Relaxed structures from a DFT study of Zn on Hf's site near the interface of amorphous HfO2 on amorphous In3GaZn2O8

They can include metastable forms and reference structures, such as a clean host or a free molecule. Learned potentials proposed many of the starting structures, and made any amorphous part.

A periodic cell (Ga10Hf39In30O160Zn21, charge -2), relaxed in HSE06:
260
Lattice="11 0 0 0 11 0 0 0 26.6804" pbc="T T T"
O 5.077 3.309 0.098
O 2.586 0.75 0.245
O 4.278 5.953 0.326
In 1.687 9.558 0.282
Zn 4.361 1.604 0.696
Ga 0.84 4.065 0.698
O 3.391 8.463 0.73
O 10.488 5.37 0.84
O 5.454 10.99 0.819
In 9.571 1.948 1.111
O 0.373 7.894 1.089
O 6.953 5.312 1.443
Zn 6.911 7.513 1.483
O 7.573 9.611 1.52
O 8.875 7.322 1.589
In 9.657 9.425 1.804
O 1.926 5.11 1.911
O 0.527 2.736 2.002
Zn 5.683 3.904 1.996
Zn 7.016 0.426 2.146
In 3.651 6.594 2.123
In 4.701 9.595 2.122
O 0.7 10.268 2.07
In 1.81 1.055 2.314
In 8.822 5.288 2.314
Ga 0.704 6.5 2.303
O 9.217 0.457 2.522
O 3.499 2.272 2.493
O 6.245 2.204 2.778
O 9.068 3.253 2.811
O 5.352 7.695 2.795
O 3.092 10.49 3.146
Zn 3.007 3.947 3.289
O 4.636 5.061 3.337
O 2.076 7.344 3.269
O 10.524 5.904 3.6
O 5.791 10.665 3.677
Zn 4.576 1.212 3.772
In 1.562 9.226 3.789
O 10.262 9.098 3.941
Zn 7.685 2.388 3.999
In 10.963 3.569 3.988
O 0.657 1.397 4.302
O 7.953 5.645 4.271
In 9.964 0.159 4.51
In 5.79 6.497 4.592
In 9.242 7.38 4.656
O 1.856 3.991 4.827
O 7.271 8.039 4.934
O 8.056 0.666 5.033
O 3.553 1.391 5.436
In 6.668 9.896 5.365
O 9.833 3.745 5.689
O 3.87 6.857 5.747
O 7.114 3.072 5.761
O 1.878 9.104 5.848
Ga 8.096 4.649 5.864
In 1.592 1.33 6.199
In 2.626 5.249 6.27
O 6.298 5.459 6.325
O 4.766 9.67 6.421
O 10.762 0.073 6.518
O 9.902 7.92 6.549
Ga 3.421 8.403 6.619
Ga 4.266 0.407 6.811
Zn 5.513 3.553 6.869
In 7.65 1.396 6.995
Zn 0.305 9.187 6.964
O 7.474 10.329 7.25
O 5.581 1.528 7.409
O 3.832 4.186 7.523
O 8.766 5.331 7.488
O 1.025 5.537 7.507
In 10.558 4.007 7.696
O 2.74 0.358 7.823
O 0.879 2.325 7.919
Ga 9.125 7.077 7.934
O 9.108 2.288 8.107
Zn 6.461 6.006 8.127
O 2.993 8.081 8.447
In 10.378 0.579 8.56
O 7.531 7.569 8.749
O 6.367 4.027 8.814
O 0.54 9.736 8.88
Zn 1.4 6.689 9.023
In 7.047 9.676 9.124
O 10.372 7.021 9.286
Zn 5.423 1.298 9.402
Zn 2.121 2.046 9.385
In 2.672 9.95 9.435
In 4.362 4.429 9.553
O 4.955 10.385 9.605
O 7.294 1.179 9.742
O 5.337 6.367 9.743
O 9.088 10.028 9.742
In 8.043 3.321 9.764
O 10.034 4.239 9.805
O 4.007 2.441 9.912
O 2.704 5.627 10.214
Ga 10.524 8.781 10.276
O 10.46 1.215 10.512
In 3.766 7.349 10.641
O 2.302 0.506 10.722
Ga 9.783 5.907 10.791
O 1.267 7.87 10.755
In 6.984 7.04 11.018
O 6.583 9.052 11.132
O 1.65 3.005 11.171
O 7.995 5.259 11.172
In 8.581 0.565 11.258
O 9.138 7.658 11.333
O 3.494 9.138 11.525
In 10.626 3.039 11.631
Ga 5.112 10.117 11.571
O 8.522 2.691 11.771
Zn 0.772 0.367 11.863
In 3.56 1.932 11.946
O 4.032 4.055 12.118
In 2.046 4.825 12.086
O 10.828 9.664 12.07
O 5.407 0.878 12.227
O 10.87 5.233 12.16
O 5.254 6.784 12.445
In 1.332 8.287 12.793
Zn 8.085 4.221 12.919
O 8.058 10.662 13.009
In 9.116 8.774 13.098
O 10.794 1.482 13.154
Ga 4.973 5.135 13.226
O 2.244 6.45 13.43
O 2.585 0.973 13.537
O 5.177 9.839 13.631
O 6.402 4.147 13.756
O 1.198 3.866 13.914
O 10.657 7.527 13.907
Zn 5.804 8.009 13.93
O 7.671 7.676 14.022
Hf 6.349 0.398 14.205
Zn 3.363 10.354 14.348
O 9.268 4.601 14.397
Hf 0.068 5.611 14.38
Zn 9.776 0.708 14.724
Hf 1.173 2.007 14.688
O 2.246 8.754 14.652
O 4.332 5.309 14.975
O 5.223 1.932 15.052
O 8.054 0.421 15.386
Hf 3.09 6.952 15.373
O 0.473 10.918 15.375
Zn 8.304 6.721 15.531
O 4.862 7.963 15.638
O 10.434 2.408 15.682
Hf 5.841 3.902 15.736
O 1.508 5.8 15.932
O 5.81 10.747 16.135
O 2.465 2.409 16.196
O 10.026 5.965 16.243
O 7.508 2.804 16.339
O 3.087 10.752 16.281
Hf 9.271 3.887 16.42
O 6.983 5.438 16.355
Hf 1.362 9.726 16.68
Hf 4.339 1.238 16.823
O 7.635 7.931 17.026
O 2.449 7.827 17.246
Hf 5.79 8.915 17.166
Hf 7.784 0.931 17.319
O 4.703 3.382 17.302
O 10.778 8.295 17.379
O 0.1 4.097 17.613
Hf 0.63 6.427 17.694
O 9.454 10.69 17.66
Hf 1.979 3.319 17.892
O 8.623 4.645 18.205
O 5.944 1.272 18.294
O 9.213 2.067 18.274
Hf 7.083 6.012 18.332
Hf 9.016 8.813 18.329
O 5.297 7.365 18.385
O 4.481 9.863 18.486
O 7.191 10.015 18.481
O 1.27 10.669 18.457
O 3.341 1.9 18.63
O 2.173 5.156 18.727
O 0.885 2.119 19.105
Hf 10.471 0.558 19.242
O 5.957 4.816 19.292
Hf 3.634 8.111 19.409
Hf 5.242 2.991 19.454
Hf 10.034 3.666 19.455
O 10.668 5.866 19.513
O 8.338 7.188 19.489
O 1.499 7.688 19.722
O 10.015 9.488 19.964
Hf 5.85 10.648 20.008
Hf 2.494 0.679 20.064
O 6.828 2.5 20.524
O 4.523 1.07 20.617
O 9.847 1.929 20.716
O 8.704 4.506 20.735
Hf 1.52 5.753 20.658
O 3.614 6.534 20.68
O 2.715 9.702 20.694
O 5.06 8.956 20.843
O 0.644 0.164 20.99
O 0.482 3.979 21.025
O 4.301 3.677 21.171
Hf 9.28 6.339 21.163
Hf 0.707 9.06 21.16
O 7.322 10.616 21.305
O 2.313 1.896 21.701
O 0.097 6.949 21.873
Hf 7.483 3.518 22.046
Hf 0.334 2.12 22.119
O 8.026 7.613 22.102
Hf 4.357 5.446 22.282
O 6.384 5.221 22.385
O 2.239 5.597 22.547
Hf 3.897 9.111 22.591
Hf 4.189 2.082 22.661
O 10.201 9.361 22.724
Hf 8.172 9.547 22.65
O 1.938 8.537 22.776
O 4.383 10.98 22.859
O 8.811 5.33 23.116
O 6.228 2.367 23.282
O 8.926 2.618 23.271
O 4.856 7.368 23.253
O 0.505 0.701 23.724
O 4.056 3.994 23.701
O 0.481 3.235 23.824
Hf 7.179 6.642 23.785
Hf 1.313 6.858 23.835
O 7.203 8.709 24.228
O 8.648 10.937 24.18
O 3.196 1.653 24.457
Hf 9.789 4.124 24.528
Hf 10.5 10.151 24.624
Hf 7.584 1.683 24.704
O 3.673 9.224 24.771
Zn 4.275 0.055 24.921
O 10.895 5.858 24.891
O 6.176 0.28 25.039
O 5.7 5.804 25.015
O 2.823 6.341 25.003
O 0.511 8.384 25.167
Hf 1.361 1.758 25.313
O 8.062 3.527 25.516
O 8.331 6.382 25.488
Hf 4.438 7.536 25.603
Hf 3.881 4.469 25.651
O 0.341 0.102 26.173
O 10.631 2.884 26.212
O 2.149 3.586 26.176
O 9.264 9.155 26.159
Hf 7.226 9.922 26.151
Zn 6.968 4.943 26.256
Hf 10.022 7.149 26.32
O 8.129 0.957 26.619
O 6.046 8.294 26.559

A periodic cell (Ga10Hf39In30O160Zn21, charge -2), relaxed in HSE06:
260
Lattice="11 0 0 0 11 0 0 0 26.6804" pbc="T T T"
O 5.228 3.368 0.054
In 1.771 9.34 0.194
O 4.319 5.874 0.351
Ga 0.83 4.075 0.732
O 5.395 10.916 0.692
O 3.472 8.335 0.769
O 10.509 5.395 0.907
Zn 4.984 1.736 1.016
In 9.666 1.822 0.962
O 0.464 7.798 1.065
O 7.042 5.371 1.434
Zn 6.951 7.469 1.474
O 7.524 9.608 1.53
O 8.921 7.348 1.595
In 9.643 9.427 1.772
O 0.597 2.614 1.93
O 0.704 10.205 1.914
In 1.888 0.952 1.96
Zn 5.769 4.06 2.05
O 1.939 5.066 1.957
In 3.649 6.553 2.139
In 4.791 9.517 2.055
Zn 7.143 0.394 2.215
O 3.557 2.142 2.442
In 8.886 5.258 2.352
Ga 0.72 6.464 2.352
O 9.231 0.437 2.486
O 6.396 2.249 2.499
O 9.162 3.216 2.8
O 5.38 7.637 2.806
O 3.095 10.433 3.002
Zn 3.036 3.832 3.246
O 2.088 7.341 3.292
O 4.639 5.011 3.356
O 10.513 5.954 3.645
O 5.76 10.695 3.625
In 1.51 9.24 3.691
Zn 4.246 0.899 3.852
Zn 7.676 2.428 3.92
O 10.255 9.109 3.901
In 10.997 3.388 3.992
O 0.643 1.308 4.324
O 7.931 5.63 4.27
In 9.923 0.142 4.498
In 5.793 6.502 4.616
In 9.24 7.387 4.645
O 1.866 3.973 4.754
O 7.277 8.06 4.914
O 7.998 0.671 4.958
In 6.631 9.904 5.336
O 3.463 1.308 5.527
O 7.077 3.08 5.689
O 9.83 3.69 5.669
O 3.831 6.866 5.672
O 1.839 9.263 5.75
Ga 8.11 4.631 5.855
In 1.515 1.112 6.245
In 2.598 5.237 6.21
O 6.306 5.478 6.349
O 4.735 9.671 6.368
O 10.64 0.005 6.525
O 9.902 7.873 6.549
Ga 3.345 8.429 6.506
Ga 4.245 0.374 6.913
In 7.622 1.404 6.93
Zn 5.508 3.571 6.859
Zn 0.299 9.145 6.956
O 7.438 10.34 7.221
O 5.562 1.542 7.404
O 3.828 4.221 7.488
O 8.787 5.271 7.485
O 1.026 5.471 7.495
In 10.571 3.941 7.677
O 2.723 0.264 7.922
O 0.837 2.215 7.928
Ga 9.136 7.01 7.933
O 9.063 2.272 8.079
Zn 6.37 6.019 8.161
O 2.819 8.069 8.248
In 10.292 0.541 8.562
O 7.528 7.525 8.742
O 6.327 4.048 8.817
O 0.466 9.725 8.859
Zn 1.47 6.69 8.973
In 7.021 9.633 9.093
O 10.393 6.98 9.288
Zn 5.42 1.293 9.41
Zn 2.131 1.882 9.352
In 4.299 4.43 9.526
In 2.613 9.748 9.514
O 5.011 10.364 9.588
In 8.013 3.314 9.749
O 9.027 10.004 9.743
O 7.281 1.218 9.757
O 10.025 4.192 9.797
O 5.262 6.383 9.826
O 3.98 2.422 9.893
O 2.656 5.608 10.242
Ga 10.489 8.761 10.248
O 10.415 1.161 10.518
O 2.308 0.401 10.743
O 1.311 7.988 10.698
Ga 9.783 5.862 10.772
In 6.991 7.015 10.983
In 3.766 7.134 11.131
O 1.637 2.917 11.178
O 7.994 5.227 11.168
O 6.638 9.035 11.164
In 8.522 0.54 11.266
O 9.145 7.618 11.324
O 3.565 9.101 11.521
Ga 5.154 10.091 11.55
In 10.601 2.987 11.592
Zn 0.748 0.341 11.845
O 8.507 2.669 11.775
In 3.551 1.88 11.925
O 4.032 4.022 12.122
In 2.022 4.734 12.099
O 10.784 9.644 12.069
O 5.409 0.849 12.235
O 10.863 5.195 12.156
O 5.396 6.712 12.547
In 1.306 8.279 12.764
Zn 8.026 4.17 12.912
O 8.065 10.665 13.048
O 2.583 6.545 13.14
In 9.108 8.753 13.08
O 10.807 1.463 13.155
Ga 4.957 5.062 13.282
O 2.606 0.972 13.559
O 5.198 9.819 13.663
O 6.379 4.074 13.819
O 10.687 7.45 13.843
O 1.204 3.874 13.928
Zn 5.855 8.011 13.997
O 7.718 7.71 14.105
Hf 6.342 0.391 14.233
Zn 3.367 10.339 14.338
O 9.193 4.54 14.413
Hf 10.956 5.535 14.358
O 2.24 8.742 14.591
Zn 9.769 0.69 14.71
Hf 1.173 1.982 14.692
O 4.3 5.281 15.01
O 5.207 1.909 15.109
Hf 3.098 6.982 15.329
O 8.05 0.453 15.41
O 0.474 10.908 15.386
Zn 8.278 6.715 15.602
O 10.433 2.403 15.668
O 4.867 7.949 15.684
Hf 5.806 3.892 15.8
O 1.47 5.853 15.785
O 2.449 2.356 16.218
O 9.997 5.934 16.229
O 5.825 10.731 16.171
O 3.099 10.695 16.288
O 7.474 2.812 16.403
Hf 9.259 3.843 16.449
O 6.926 5.454 16.398
Hf 1.354 9.717 16.711
Hf 4.325 1.192 16.858
O 7.633 7.936 17.077
O 2.384 7.808 17.167
Hf 5.793 8.916 17.215
Hf 7.781 0.93 17.345
O 4.623 3.386 17.344
O 10.759 8.28 17.395
O 0.142 4.114 17.584
Hf 0.638 6.404 17.622
O 9.456 10.699 17.693
Hf 2.032 3.319 17.901
O 9.246 2.103 18.239
O 8.649 4.676 18.21
O 5.938 1.271 18.316
Hf 7.085 6.018 18.37
Hf 9.027 8.819 18.377
O 5.312 7.39 18.459
O 4.489 9.886 18.532
O 7.199 10.025 18.521
O 1.274 10.681 18.475
O 3.347 1.87 18.662
O 2.179 5.191 18.693
O 0.9 2.155 19.115
Hf 10.492 0.586 19.244
O 5.971 4.796 19.305
Hf 10.072 3.704 19.447
Hf 5.234 2.983 19.489
O 10.707 5.909 19.497
O 8.343 7.198 19.52
Hf 3.691 8.163 19.534
O 1.572 7.753 19.785
O 10.032 9.499 20.003
Hf 2.504 0.702 20.123
Hf 5.874 10.686 20.051
O 6.852 2.476 20.509
Hf 1.55 5.801 20.643
O 4.533 1.077 20.673
O 9.851 1.97 20.698
O 8.727 4.53 20.727
O 3.652 6.507 20.678
O 2.727 9.758 20.773
O 5.066 9.003 20.925
O 0.635 0.206 21.009
O 0.496 4.02 21.031
O 4.324 3.688 21.195
Hf 9.309 6.363 21.175
Hf 0.724 9.097 21.217
O 7.34 10.638 21.347
O 2.308 1.946 21.724
O 0.122 6.996 21.876
Hf 7.499 3.519 22.017
Hf 0.325 2.162 22.113
O 8.051 7.635 22.113
Hf 4.395 5.471 22.297
O 6.419 5.239 22.385
O 2.253 5.646 22.553
Hf 4.174 2.102 22.734
Hf 3.906 9.18 22.714
Hf 8.204 9.555 22.679
O 1.96 8.572 22.832
O 10.222 9.406 22.8
O 4.299 0.046 22.978
O 8.849 5.382 23.092
O 6.226 2.398 23.258
O 8.939 2.647 23.252
O 4.859 7.379 23.285
O 0.573 0.701 23.725
O 4.072 4.049 23.711
O 0.469 3.27 23.825
Hf 7.221 6.641 23.802
Hf 1.358 6.883 23.85
O 8.631 10.962 24.203
O 7.238 8.705 24.256
O 3.195 1.795 24.529
Hf 9.755 4.193 24.536
Hf 7.542 1.688 24.683
Hf 10.49 10.265 24.707
O 10.916 5.935 24.903
O 3.723 9.206 24.855
O 6.13 0.282 24.991
O 5.739 5.812 25.016
O 2.824 6.32 25.052
Zn 4.152 0.132 25.227
O 0.586 8.53 25.23
Hf 1.283 1.858 25.272
O 8.038 3.528 25.462
O 8.382 6.314 25.492
Hf 4.487 7.477 25.618
Hf 3.876 4.415 25.667
Hf 7.18 9.951 26.136
O 10.925 0.526 26.219
O 10.606 3.101 26.204
O 9.27 9.168 26.195
O 2.174 3.552 26.263
Zn 6.919 4.862 26.269
Hf 10.026 7.157 26.363
O 2.457 0.382 26.62
O 8.016 0.976 26.628
O 6.074 8.271 26.577

A periodic cell (Ga10Hf39In30O160Zn21, charge +2), relaxed in HSE06:
260
Lattice="11 0 0 0 11 0 0 0 26.6804" pbc="T T T"
O 5.2 3.491 0.104
In 1.601 9.407 0.236
O 4.294 6.036 0.29
O 2.76 0.378 0.442
O 4.207 0.249 0.562
O 3.431 8.504 0.558
Ga 0.882 4.037 0.695
O 10.506 5.342 0.861
O 0.474 7.764 1.026
In 9.539 2.029 1.106
Zn 4.796 1.993 1.206
O 7.036 5.467 1.433
O 7.408 9.794 1.373
O 8.879 7.448 1.532
Zn 6.885 7.544 1.458
In 9.576 9.473 1.782
O 1.975 5.067 1.898
O 0.52 2.692 1.981
In 4.612 9.583 2.021
O 0.625 10.226 1.979
Zn 5.823 4.159 2.102
In 3.646 6.597 2.094
In 8.876 5.376 2.343
Ga 0.74 6.437 2.316
Zn 7.186 0.414 2.391
In 1.719 1.009 2.387
O 6.425 2.268 2.391
O 9.206 0.477 2.52
O 3.465 2.194 2.652
O 5.315 7.735 2.739
O 9.064 3.304 2.797
O 2.09 7.361 3.221
O 3.003 10.41 3.165
Zn 3.037 3.937 3.349
O 4.652 5.09 3.344
O 5.681 10.721 3.51
O 10.518 5.967 3.609
In 1.411 9.182 3.77
O 10.172 9.133 3.917
Zn 4.178 0.867 3.978
Zn 7.601 2.524 3.951
In 10.955 3.541 4.028
O 0.608 1.352 4.323
O 7.934 5.691 4.28
In 9.86 0.176 4.556
In 5.739 6.583 4.635
In 9.185 7.42 4.693
O 1.82 4.088 4.79
O 7.21 8.14 4.806
O 7.896 0.705 4.919
In 6.557 9.951 5.336
O 3.412 1.371 5.607
O 7.033 3.13 5.699
O 9.776 3.718 5.676
O 3.804 6.928 5.667
O 1.771 9.234 5.8
Ga 8.066 4.687 5.886
In 1.474 1.142 6.298
In 2.578 5.307 6.281
O 6.296 5.548 6.347
O 4.677 9.746 6.333
O 10.608 0.043 6.529
Ga 3.316 8.473 6.545
O 9.844 7.912 6.574
Zn 5.477 3.615 6.901
Ga 4.205 0.421 6.994
In 7.582 1.444 6.961
Zn 0.249 9.163 7.013
O 7.404 10.374 7.202
O 5.533 1.59 7.421
O 3.817 4.293 7.531
O 8.773 5.295 7.509
O 0.985 5.527 7.524
In 10.554 3.979 7.697
O 2.672 0.277 7.963
O 0.815 2.253 7.96
Ga 9.126 7.028 7.975
O 9.054 2.311 8.069
Zn 6.337 6.061 8.176
O 2.825 8.1 8.289
In 10.264 0.583 8.586
O 6.316 4.09 8.82
O 7.514 7.556 8.757
O 0.436 9.766 8.884
Zn 1.458 6.728 9.013
In 7.006 9.656 9.085
O 10.393 7.022 9.316
Zn 5.415 1.342 9.441
Zn 2.112 1.919 9.391
In 4.295 4.463 9.576
In 2.569 9.775 9.559
O 4.997 10.405 9.575
O 7.279 1.283 9.725
O 9.006 10.044 9.745
In 8.011 3.377 9.753
O 10.032 4.233 9.817
O 5.263 6.412 9.845
O 3.965 2.453 9.911
O 2.651 5.666 10.282
Ga 10.473 8.802 10.282
O 10.414 1.187 10.541
O 1.31 8.055 10.734
O 2.311 0.436 10.79
Ga 9.801 5.903 10.804
In 7.002 7.054 10.988
In 3.785 7.195 11.122
In 8.493 0.589 11.239
O 1.647 2.957 11.22
O 8.007 5.27 11.174
O 6.61 9.061 11.152
O 9.156 7.662 11.35
Ga 5.144 10.131 11.525
In 10.609 3.022 11.585
O 3.56 9.143 11.581
O 8.52 2.703 11.78
Zn 0.735 0.377 11.857
In 3.555 1.91 11.948
O 4.043 4.063 12.116
In 2.036 4.782 12.124
O 10.789 9.688 12.121
O 5.421 0.87 12.233
O 10.883 5.23 12.195
O 5.398 6.75 12.56
In 1.326 8.336 12.812
Zn 8.06 4.217 12.896
O 8.02 10.686 12.989
In 9.113 8.803 13.099
O 10.881 1.531 13.192
O 2.577 6.595 13.226
Ga 4.992 5.089 13.26
O 2.677 1.035 13.648
O 5.208 9.859 13.716
O 6.397 4.056 13.775
O 10.704 7.498 13.895
O 1.276 3.947 13.997
Zn 5.87 8.047 13.997
O 7.729 7.75 14.113
Hf 6.382 0.392 14.186
O 9.199 4.64 14.412
Hf 0.005 5.592 14.383
Zn 3.394 10.368 14.395
Zn 9.837 0.752 14.69
Hf 1.24 2.054 14.719
O 2.233 8.78 14.707
O 4.357 5.285 15.011
O 5.207 1.897 15.117
O 8.139 0.351 15.348
Hf 3.167 6.975 15.331
O 0.556 0 15.426
Zn 8.315 6.678 15.527
O 10.452 2.451 15.679
Hf 5.849 3.859 15.73
O 4.894 7.996 15.695
O 1.517 5.905 15.853
O 5.927 10.777 16.238
O 7.519 2.74 16.319
O 10.036 5.92 16.286
O 2.481 2.308 16.357
Hf 9.244 3.863 16.393
O 7.02 5.38 16.352
O 3.199 10.657 16.405
Hf 1.374 9.745 16.674
Hf 4.396 1.199 16.876
O 7.649 7.878 17.065
Hf 5.854 8.928 17.246
Hf 7.831 0.842 17.25
O 2.529 7.777 17.302
O 10.859 8.238 17.326
O 4.733 3.373 17.365
Hf 0.668 6.378 17.648
O 0.162 4.059 17.652
O 9.54 10.621 17.661
Hf 1.978 3.208 18.03
O 8.6 4.569 18.199
O 9.196 1.973 18.315
Hf 7.098 6.016 18.308
O 5.299 7.272 18.338
Hf 9.107 8.737 18.294
O 6.002 1.285 18.352
O 7.294 10.01 18.489
O 1.322 10.604 18.518
O 4.665 9.763 18.74
O 2.259 5.087 18.832
O 3.468 1.862 18.869
O 0.867 2.006 19.185
Hf 3.568 8.076 19.188
Hf 10.394 0.441 19.356
Hf 5.275 3.07 19.387
Hf 9.976 3.595 19.414
O 6.047 4.828 19.437
O 10.628 5.828 19.48
O 8.345 7.138 19.468
O 1.562 7.548 19.759
O 10.182 9.288 19.9
Hf 2.466 0.543 20.101
Hf 6.382 10.953 20.128
O 6.657 2.143 20.602
Hf 1.4 5.638 20.634
O 2.866 9.575 20.637
O 9.812 1.924 20.746
O 8.618 4.41 20.707
O 4.121 7.188 20.923
O 8.161 10.792 20.907
O 0.671 0.068 21.041
O 0.368 3.975 21.034
O 4.47 0.674 21.097
O 4.327 3.689 21.135
Hf 9.276 6.253 21.133
Hf 0.772 8.942 21.191
O 6.028 9.565 21.631
O 2.305 1.941 21.665
O 0.109 6.884 21.886
Hf 7.49 3.352 22.013
Hf 0.326 2.109 22.057
O 8.034 7.522 22.053
Hf 4.492 5.531 22.168
O 4.158 0.14 22.406
O 6.453 5.054 22.448
O 2.407 5.676 22.36
Hf 4.147 8.913 22.397
Hf 8.058 9.493 22.453
Hf 4.111 2.287 22.735
O 10.183 9.29 22.695
O 2.069 8.491 22.763
O 8.911 5.3 23.066
O 6.168 2.253 23.296
O 8.866 2.611 23.313
O 5.051 7.261 23.286
O 0.335 0.761 23.634
O 4.068 4.1 23.692
O 0.471 3.264 23.771
Hf 7.286 6.541 23.79
Hf 1.376 6.85 23.771
O 8.523 10.825 24.085
O 7.348 8.567 24.241
O 4.055 9.314 24.437
O 3.184 1.588 24.466
Hf 10.473 10.14 24.517
Hf 9.758 4.192 24.566
Hf 7.609 1.664 24.743
O 0.025 5.811 24.908
O 2.91 6.386 24.918
Zn 4.286 0.098 25.111
Hf 1.26 1.859 25.138
O 5.797 5.822 25.072
O 0.552 8.366 25.083
O 6.181 0.307 25.332
O 8.488 6.18 25.456
Hf 4.555 7.57 25.496
O 8.088 3.467 25.59
Hf 3.893 4.549 25.668
O 0.614 0.083 25.983
Hf 7.416 9.827 25.957
O 10.678 2.909 26.187
O 2.216 3.535 26.178
O 9.409 9.16 26.163
Zn 6.942 4.84 26.303
Hf 10.117 7.106 26.297
O 8.441 0.869 26.454
O 6.068 8.385 26.533
